Computed values

Within transition-state theory on ωB97M-V//r2SCAN+rVV10, the reaction O-H* + Hf(NEtMe)4 → O-Hf(NEtMe)3* + HNEtMe (Hf(NEtMe)4 = tetrakis(ethylmethylamido)hafnium) at a full inhibitor layer of acetylacetone (enol) (bound by Hacac + OH* → C5H7O2* + H2O; 3.3 per nm²), less one molecule per cell, on OH-terminated amorphous HfO2 (6.7 OH nm⁻²) (at a gas pressure of 10 Pa, in a 1.19 nm² simulation cell) (remark: not checked against measurements; crowded by its periodic images; one patch of a glass that a learned potential made; with estimated vibrations) is found to have a Arrhenius activation energy of the reaction from the adsorbed state (250 °C) of 1.50 eV and a log10 of the rate constant of the reaction from the adsorbed state in s⁻¹ (250 °C) of -6.5. The vacancy-B pair (v_N–B_Si) in β-Si3N4 (charge +1, spin 1/2, on the N site with 3 Si at a mean 1.73 Å, about Cs symmetry, nucleus: N with 3 Si at 1.70 to 1.75 Å, 1.7 Å from the atom with the most spin, mean of 2 alike) was studied in HSE (remark: this charge is never the stable one), where its principal ¹⁴N hyperfine value (smallest in size) equals 5.37 MHz, its principal ¹⁴N hyperfine value (middle in size) equals 5.47 MHz, its principal ¹⁴N hyperfine value (largest in size) equals 11.4 MHz and its core-polarization part of the isotropic ¹⁴N hyperfine coupling equals -1.71 MHz. Within HSE06 ΔSCF on r2SCAN+rVV10 geometries, a surface Ga atom (bonded to 4 O, and to O of the adsorbate; 2.4 Å below the adsorbate-free surface's top heavy atom) beside reacted hexafluoroacetylacetone (enol) (split into C5HF6O2 (on Ga) and H (on O)) on amorphous InGaZnO4 with a surface OH density of 6.9 nm⁻² (θ = 0.86 nm⁻²) (remark: its lab check passed, but had no case like this; one small patch, and a learned potential made the glass; the surface is metastable, as it has a lower form; other products may be lower) is found to have a core-level Ga 2p3/2 binding-energy shift (relative to the substrate's own line) of 0.68 eV. Within ωB97M-V//ωB97X-D3(BJ), the Sb⁺ + S dissociation channel of isolated SbS⁺ (remark: not checked against measurements; an atom's spin-orbit lowering may be too small) is found to have a dissociation energy at 0 K of 4.45 eV. vacancy-compensated Mg-doped ZrO2 in the antipolar Pbca structure, 3.12% Mg on cation sites, 1.56% V_O on O sites (lattice-matched to the polar phase's (001) plane under -2% biaxial strain, own minimum-energy orientation, cation disorder from a single Zr31MgO63 SQS) was studied in HSE06 on r2SCAN+rVV10 geometries (remark: not checked against measurements), where its energy relative to the polar Pca21 film equals -32.2 meV per formula unit. Ge–O scission by HF2⁻(aq) in the Ge(OH)2F-OSiH3 cluster representing the oxide of SiGe (associative alternative to the lowest reaction path identified, at 1 M etchant with 3 more explicit waters) was studied in LC-ωPBE-D3(BJ)/SMD//B3LYP-D4 (remark: this method missed its lab check), where its Gibbs energy barrier at 25 °C (largest rise from the reactants or any minimum reached first) equals 35.3 kJ/mol. Within r2SCAN+rVV10, the removal of one surface atom as AlCl(g) on initially clean Al(110) after adsorption of 17.8 Cl atoms per nm² (0.90 nm² surface cell) (remark: not checked against measurements; a rebuilt layer, which a real surface needn't reach; an upper bound) is found to have a removal energy (at the easiest site found, with any ligands taken from the surface) of 2.79 eV. polar orthorhombic (Pca2_1) ZrO2, Al on 6.25% of cation sites, Y on 6.25% of cation sites, compensating O vacancies on 3.12% of O sites (stress-free, Zr28Al2Y2O62 SQS supercell, one configuration) was studied in HSE (remark: not checked against measurements; a more distorted form of the stress-free polar phase is lower), where its computed band gap (counting any defect levels) equals 5.03 eV. gaseous GeMe3(O2CH)⁺ (doublet, cation of: (formato)trimethylgermane) was studied in ωB97X-D3(BJ), where its Hirshfeld charge on the Ge atom equals 0.58 e, its least positive Hirshfeld charge on one methyl ligand equals 0.08 e, its most positive Hirshfeld charge on one methyl ligand equals 0.24 e, its Hirshfeld charge on the formato ligand equals 0.02 e, its Hirshfeld spin population on the Ge atom equals 0.12 and its lowest Hirshfeld spin population on one methyl ligand equals 0.04. Within DD-PBE0, N occupying the oxygen site in a-Ga2O3 (at the position of a host O atom formerly bound to Ga (1.85 Å), Ga (1.85 Å) and Ga (1.96 Å)) (remark: a learned potential made the glass; not checked against measurements, and a related check on crystals missed; one site in one model) is found to have a transition level below conduction band (+1/-1) of 1.95 eV and a transition level above valence band (+1/-1) of 3.03 eV. Within LAK on r2SCAN geometries, an In atom (bonded to 5 O; to 6 O without the defect; 2.44 Å from the defect) at an O vacancy (charge +2; the missing O was bonded to 2 In and 2 Ga; nearest metals In at 2.2 Å, Ga at 2.2 Å, Ga at 2.3 Å, In at 2.4 Å and In at 3.0 Å) in a-In–Ga–Zn–O with cation ratio In:Ga:Zn = 3:2:1 (remark: such values missed their lab check, which had only other elements; a learned potential made the glass; includes a lasting rearrangement of the glass) is found to have a quadrupole coupling C_Q of ¹¹⁵In of 153 MHz. the Σ83 (119)[1-10] symmetric tilt grain boundary in diamond-cubic Ge was studied in r²SCAN (remark: not checked against measurements; a lower structure may exist; may depend on the cell's size), where its work of separation equals 1.81 J/m².